Calculated properties

1. AlIr2O6 in P42/mnm, no. 136, face: (1 1 0), rich: O: r²SCAN γ_(110) (most stable termination, O-rich limit) 1.34 J/m^2